Computed values

r2SCAN meta-GGA gives a sheet of CdI2-type HfSe2 (1-layer-thick film) a VBM depth below vacuum of 5.90 eV.